According to DFT-HSE06, an Y-for-Si substitution in 3C-carborundum (remark: not checked against measurements) has an E_ZPL (electron capture, initial charge 0) of 1.30 eV, a Franck–Condon relaxation energy on electron trapping by the 0 charge state of 0.57 eV, a mean phonon energy ħω for electron capture at q = 0 of 76 meV, a lower bound to the Huang-Rhys S factor for electron capture at a centre in charge state 0 of 7.6, a configuration-coordinate crossing-point barrier for electron capture by the 0 charge state of 0.23 eV and an E_em (radiative e⁻ capture, initial charge 0) of 0.73 eV.
According to DFT-HSE06, Rh on Si's site in zinc-blende GeSi in F-43m has an E_ZPL (electron capture, initial charge +1) of 0.71 eV.
According to r2SCAN with HSE06 band edges, Ni on Ga's site in beta-Ga2O3 in C2/m (on the 4i site with 6 O neighbours at a mean 2.00 Å) (remark: this method missed its lab check on levels) has a no-phonon line energy for hole trapping by the defect in charge state -1 of 2.27 eV, an E_rel (h⁺ capture at q = -1) of 0.86 eV, an avg. phonon energy (h⁺ capture at q = -1) of 64 meV, a lower bound on the Huang–Rhys factor S for hole capture in charge state -1 of 13.4, a classical barrier for nonradiative hole capture in charge state -1 of 0.58 eV and a PL FWHM (300 K, hole capture, initial charge -1) of 0.60 eV.
According to DFT-HSE06, Pd on Al's site in α-Al2O3 in R-3c has an E_ZPL (electron capture, initial charge 0) of 4.51 eV, a Franck–Condon relaxation energy on electron trapping by the 0 charge state of 1.46 eV, a mean phonon energy ħω for electron capture at q = 0 of 90 meV, a lower bound to the Huang-Rhys S factor for electron capture at a centre in charge state 0 of 16.3, a configuration-coordinate crossing-point barrier for electron capture by the 0 charge state of 1.59 eV and an E_em (radiative e⁻ capture, initial charge 0) of 3.05 eV.
At the DD-RSH-CAM level, a Li interstitial defect in diamond (carbon) (remark: the carriers may be the host's own; a lower state may be missing; this method missed its lab check on levels) shows a no-phonon line energy for hole trapping by the defect in charge state 0 of 4.92 eV, an E_rel (h⁺ capture at q = 0) of 1.38 eV, an avg. phonon energy (h⁺ capture at q = 0) of 80 meV, a lower bound on the Huang–Rhys factor S for hole capture in charge state 0 of 17.3, a classical barrier for nonradiative hole capture in charge state 0 of 2.27 eV and an emission peak energy for radiative hole capture in charge state 0 of 3.54 eV.
At the DD-RSH-CAM level, a Li-for-Ca substitution in calcium difluoride in Fm3̄m (remark: this method missed its lab check on levels) shows an E_ZPL (electron capture, initial charge 0) of 9.22 eV, a Franck–Condon relaxation energy on electron trapping by the 0 charge state of 3.96 eV, a mean phonon energy ħω for electron capture at q = 0 of 48 meV, a lower bound to the Huang-Rhys S factor for electron capture at a centre in charge state 0 of 83.1, a configuration-coordinate crossing-point barrier for electron capture by the 0 charge state of 1.75 eV and an E_em (radiative e⁻ capture, initial charge 0) of 5.26 eV.
At the r2SCAN with HSE06 band edges level, Cr on Al's site in CuAu-ordered GaAlAs2 in P-4m2 (an ordered alloy) (remark: this method missed its lab check on levels) shows a no-phonon line energy for hole trapping by the defect in charge state -1 of 1.05 eV, an E_rel (h⁺ capture at q = -1) of 0.14 eV, an avg. phonon energy (h⁺ capture at q = -1) of 22 meV, a lower bound on the Huang–Rhys factor S for hole capture in charge state -1 of 6.1, a classical barrier for nonradiative hole capture in charge state -1 of 1.53 eV and a PL FWHM (300 K, hole capture, initial charge -1) of 0.20 eV.
According to r2SCAN with HSE06 band edges, a Zn interstitial defect in α-beryllium monoxide (remark: a lower state may be missing; the guest may have taken a host atom's site) has a no-phonon line energy for hole trapping by the defect in charge state +1 of 5.69 eV, an E_rel (h⁺ capture at q = +1) of 1.74 eV and a PL FWHM (300 K, hole capture, initial charge +1) of 0.98 eV.
At the DFT-HSE06 level, a C interstitial defect in ordered In₀.₁₂₅Al₀.₈₇₅N in Cm (an ordered alloy) (remark: a lower state may be missing; this method missed its lab check on levels) shows an E_ZPL (electron capture, initial charge +2) of 2.56 eV, a Franck–Condon relaxation energy on electron trapping by the +2 charge state of 1.52 eV, a mean phonon energy ħω for electron capture at q = +2 of 115 meV, a configuration-coordinate crossing-point barrier for electron capture by the +2 charge state of 0.18 eV, an E_em (radiative e⁻ capture, initial charge +2) of 1.03 eV and an emission FWHM at 300 K for electron capture in charge state +2 of 1.00 eV.
According to DFT-HSE06, a Pt-for-Ga substitution in ZB gallium monoarsenide has a no-phonon line energy for hole trapping by the defect in charge state -1 of 0.70 eV.
According to r2SCAN+rVV10 with HSE06 band edges, a Mg interstitial defect in B3 aluminium antimonide (remark: a lower state may be missing; the guest may have taken a host atom's site) has a no-phonon line energy for hole trapping by the defect in charge state 0 of 0.91 eV, an E_rel (h⁺ capture at q = 0) of 0.47 eV and a PL FWHM (300 K, hole capture, initial charge 0) of 0.37 eV.
According to r2SCAN with HSE06 band edges, a Fe-for-Ba substitution in rhombohedral barium metatitanate in R3m (remark: this method missed its lab check on levels) has a no-phonon line energy for hole trapping by the defect in charge state 0 of 2.43 eV, an E_rel (h⁺ capture at q = 0) of 1.69 eV, an avg. phonon energy (h⁺ capture at q = 0) of 38 meV, a lower bound on the Huang–Rhys factor S for hole capture in charge state 0 of 44.2 and a classical barrier for nonradiative hole capture in charge state 0 of 0.08 eV.
According to DFT-HSE06, an I-for-S substitution in 2H-tungsten(IV) sulfide (remark: this method missed its lab check on levels) has a no-phonon line energy for hole trapping by the defect in charge state 0 of 1.16 eV, an E_rel (h⁺ capture at q = 0) of 0.11 eV, an avg. phonon energy (h⁺ capture at q = 0) of 24 meV, a lower bound on the Huang–Rhys factor S for hole capture in charge state 0 of 4.7, a classical barrier for nonradiative hole capture in charge state 0 of 2.42 eV and an emission peak energy for radiative hole capture in charge state 0 of 1.05 eV.
At the DFT-HSE06 level, Mo on Cd's site in wurtzite CdSe in P63mc shows a no-phonon line energy for hole trapping by the defect in charge state +1 of 0.86 eV, an E_rel (h⁺ capture at q = +1) of 0.44 eV, an avg. phonon energy (h⁺ capture at q = +1) of 21 meV, a lower bound on the Huang–Rhys factor S for hole capture in charge state +1 of 21.0, a classical barrier for nonradiative hole capture in charge state +1 of 0.10 eV and an emission peak energy for radiative hole capture in charge state +1 of 0.42 eV.
According to r2SCAN+rVV10 with HSE06 band edges, a C interstitial defect in ordered GeSe₀.₇₅S₀.₂₅ in P1̄ (an ordered alloy) (remark: a lower state may be missing; a charge may not be stable) has an E_ZPL (electron capture, initial charge -1) of 0.92 eV.
At the r2SCAN with HSE06 band edges level, a Ga-for-Pb substitution in ordered PbZr₀.₅Ti₀.₅O₃ in R3m (on the 3a site with 9 O neighbours at a mean 2.77 Å) (remark: this method missed its lab check on levels) shows a no-phonon line energy for hole trapping by the defect in charge state -1 of 2.21 eV, an E_rel (h⁺ capture at q = -1) of 1.43 eV, an avg. phonon energy (h⁺ capture at q = -1) of 32 meV, a lower bound on the Huang–Rhys factor S for hole capture in charge state -1 of 44.2, a classical barrier for nonradiative hole capture in charge state -1 of 0.10 eV and a PL FWHM (300 K, hole capture, initial charge -1) of 0.68 eV.
At the DFT-HSE06 level, Si on O's site in cubic Y2O3 in Ia-3 shows a no-phonon line energy for hole trapping by the defect in charge state +3 of 3.32 eV, an E_rel (h⁺ capture at q = +3) of 0.95 eV, an avg. phonon energy (h⁺ capture at q = +3) of 54 meV, a lower bound on the Huang–Rhys factor S for hole capture in charge state +3 of 17.5, a classical barrier for nonradiative hole capture in charge state +3 of 1.49 eV and an emission peak energy for radiative hole capture in charge state +3 of 2.38 eV.
According to DD-RSH-CAM, interstitial Na in alpha-quartz SiO2 in P3221 (remark: a lower state may be missing; this method missed its lab check on levels) has a no-phonon line energy for hole trapping by the defect in charge state 0 of 9.96 eV, an E_rel (h⁺ capture at q = 0) of 3.14 eV, an avg. phonon energy (h⁺ capture at q = 0) of 73 meV, a lower bound on the Huang–Rhys factor S for hole capture in charge state 0 of 43.0, a classical barrier for nonradiative hole capture in charge state 0 of 3.70 eV and an emission peak energy for radiative hole capture in charge state 0 of 6.82 eV.
At the r2SCAN with HSE06 band edges level, a H-for-N substitution in α-trisilicon tetranitride in P31c (on the 2a site with 3 Si neighbours at a mean 1.73 Å) (remark: a charge may not be stable) shows a no-phonon line energy for hole trapping by the defect in charge state -1 of 4.26 eV, an E_rel (h⁺ capture at q = -1) of 1.07 eV, an avg. phonon energy (h⁺ capture at q = -1) of 89 meV, a lower bound on the Huang–Rhys factor S for hole capture in charge state -1 of 12.0, a classical barrier for nonradiative hole capture in charge state -1 of 2.39 eV and a PL FWHM (300 K, hole capture, initial charge -1) of 0.75 eV.
According to r2SCAN with HSE06 band edges, a Ti-for-Al substitution in zincblende aluminium arsenide (remark: this method missed its lab check on levels) has an E_ZPL (electron capture, initial charge +1) of 1.08 eV, a Franck–Condon relaxation energy on electron trapping by the +1 charge state of 0.16 eV, a mean phonon energy ħω for electron capture at q = +1 of 41 meV, a lower bound to the Huang-Rhys S factor for electron capture at a centre in charge state +1 of 3.8, a configuration-coordinate crossing-point barrier for electron capture by the +1 charge state of 1.37 eV and an emission FWHM at 300 K for electron capture in charge state +1 of 0.23 eV.
At the r2SCAN with HSE06 band edges level, a Mn-for-Ta substitution in B-ditantalum pentoxide (remark: this method missed its lab check on levels) shows a no-phonon line energy for hole trapping by the defect in charge state -2 of 2.89 eV, an E_rel (h⁺ capture at q = -2) of 0.94 eV, an avg. phonon energy (h⁺ capture at q = -2) of 82 meV, a lower bound on the Huang–Rhys factor S for hole capture in charge state -2 of 11.4, a classical barrier for nonradiative hole capture in charge state -2 of 1.01 eV and a PL FWHM (300 K, hole capture, initial charge -2) of 0.68 eV.
At the DFT-HSE06 level, Ag on Hf's site in monoclinic HfO2 in P21/c shows a no-phonon line energy for hole trapping by the defect in charge state -3 of 2.92 eV, an E_rel (h⁺ capture at q = -3) of 1.12 eV, an avg. phonon energy (h⁺ capture at q = -3) of 59 meV, a lower bound on the Huang–Rhys factor S for hole capture in charge state -3 of 19.1, a classical barrier for nonradiative hole capture in charge state -3 of 0.72 eV and an emission peak energy for radiative hole capture in charge state -3 of 1.80 eV.
According to r2SCAN with HSE06 band edges + a polaron self-interaction correction, a Be-for-Ga substitution in ordered Ga₀.₁₂₅Al₀.₈₇₅N in Cm (an ordered alloy) (remark: this method missed its lab check on levels) has an E_ZPL (electron capture, initial charge 0) of 4.00 eV, a Franck–Condon relaxation energy on electron trapping by the 0 charge state of 1.11 eV, a mean phonon energy ħω for electron capture at q = 0 of 63 meV, a lower bound to the Huang-Rhys S factor for electron capture at a centre in charge state 0 of 17.6, a configuration-coordinate crossing-point barrier for electron capture by the 0 charge state of 1.89 eV and an emission FWHM at 300 K for electron capture in charge state 0 of 0.68 eV.
At the DD-RSH-CAM level, an Al-for-Si substitution in silicon carbodiimide nitride in Aea2 (remark: a lower state may be missing; this method missed its lab check on levels) shows an E_ZPL (electron capture, initial charge 0) of 5.91 eV, a Franck–Condon relaxation energy on electron trapping by the 0 charge state of 0.70 eV, a mean phonon energy ħω for electron capture at q = 0 of 93 meV, a lower bound to the Huang-Rhys S factor for electron capture at a centre in charge state 0 of 7.5, a configuration-coordinate crossing-point barrier for electron capture by the 0 charge state of 9.66 eV and an E_em (radiative e⁻ capture, initial charge 0) of 5.21 eV.
At the DFT-HSE06 level, a Cu interstitial defect in anatase titanium(IV) oxide (remark: a lower state may be missing; this method missed its lab check on levels) shows an E_ZPL (electron capture, initial charge +3) of 2.39 eV, a Franck–Condon relaxation energy on electron trapping by the +3 charge state of 1.14 eV, a mean phonon energy ħω for electron capture at q = +3 of 79 meV, a lower bound to the Huang-Rhys S factor for electron capture at a centre in charge state +3 of 14.5, a configuration-coordinate crossing-point barrier for electron capture by the +3 charge state of 0.34 eV and an E_em (radiative e⁻ capture, initial charge +3) of 1.25 eV.
According to DD-RSH-CAM, a Si-for-F substitution in α-aluminium trifluoride (remark: a charge may not be stable) has a no-phonon line energy for hole trapping by the defect in charge state +2 of 8.31 eV, an E_rel (h⁺ capture at q = +2) of 3.97 eV, an avg. phonon energy (h⁺ capture at q = +2) of 60 meV, a lower bound on the Huang–Rhys factor S for hole capture in charge state +2 of 66.6, a classical barrier for nonradiative hole capture in charge state +2 of 1.18 eV and an emission peak energy for radiative hole capture in charge state +2 of 4.34 eV.
At the r2SCAN with HSE06 band edges level, a N-for-O substitution in ferroelectric lithium metatantalate (remark: this method missed its lab check on levels) shows an E_ZPL (electron capture, initial charge 0) of 3.32 eV, a Franck–Condon relaxation energy on electron trapping by the 0 charge state of 1.35 eV, a mean phonon energy ħω for electron capture at q = 0 of 60 meV, a lower bound to the Huang-Rhys S factor for electron capture at a centre in charge state 0 of 22.6, a configuration-coordinate crossing-point barrier for electron capture by the 0 charge state of 0.72 eV and an emission FWHM at 300 K for electron capture in charge state 0 of 0.74 eV.
According to DFT-HSE06, interstitial Co in wurtzite AlN in P63mc (remark: a lower state may be missing; this method missed its lab check on levels) has an E_ZPL (electron capture, initial charge +2) of 4.19 eV, a Franck–Condon relaxation energy on electron trapping by the +2 charge state of 0.78 eV, a mean phonon energy ħω for electron capture at q = +2 of 89 meV, a lower bound to the Huang-Rhys S factor for electron capture at a centre in charge state +2 of 8.8, a configuration-coordinate crossing-point barrier for electron capture by the +2 charge state of 3.74 eV and an E_em (radiative e⁻ capture, initial charge +2) of 3.41 eV.
According to r2SCAN with HSE06 band edges, a Sb-for-Ga substitution in zincblende gallium monophosphide has an E_ZPL (electron capture, initial charge +2) of 1.34 eV, a Franck–Condon relaxation energy on electron trapping by the +2 charge state of 0.31 eV, a mean phonon energy ħω for electron capture at q = +2 of 36 meV, a lower bound to the Huang-Rhys S factor for electron capture at a centre in charge state +2 of 8.7, a configuration-coordinate crossing-point barrier for electron capture by the +2 charge state of 0.85 eV and an emission FWHM at 300 K for electron capture in charge state +2 of 0.32 eV.
According to r2SCAN with HSE06 band edges, a Ta-for-Zr substitution in zirconium(IV) oxide in Pca2₁ (remark: this method missed its lab check on levels) has a no-phonon line energy for hole trapping by the defect in charge state 0 of 4.64 eV, an E_rel (h⁺ capture at q = 0) of 0.75 eV, an avg. phonon energy (h⁺ capture at q = 0) of 77 meV, a lower bound on the Huang–Rhys factor S for hole capture in charge state 0 of 9.8, a classical barrier for nonradiative hole capture in charge state 0 of 5.01 eV and a PL FWHM (300 K, hole capture, initial charge 0) of 0.60 eV.
At the r2SCAN+rVV10 with HSE06 band edges level, a Ta interstitial defect in α-diarsenic triselenide (remark: a lower state may be missing) shows a no-phonon line energy for hole trapping by the defect in charge state -1 of 1.08 eV, an E_rel (h⁺ capture at q = -1) of 0.27 eV and a PL FWHM (300 K, hole capture, initial charge -1) of 0.28 eV.
At the DD-RSH-CAM level, a Cr-for-Ga substitution in hexagonal gallium mononitride (remark: this method missed its lab check on levels) shows a no-phonon line energy for hole trapping by the defect in charge state 0 of 1.93 eV, an E_rel (h⁺ capture at q = 0) of 0.79 eV, an avg. phonon energy (h⁺ capture at q = 0) of 75 meV, a lower bound on the Huang–Rhys factor S for hole capture in charge state 0 of 10.6, a classical barrier for nonradiative hole capture in charge state 0 of 0.41 eV and an emission peak energy for radiative hole capture in charge state 0 of 1.14 eV.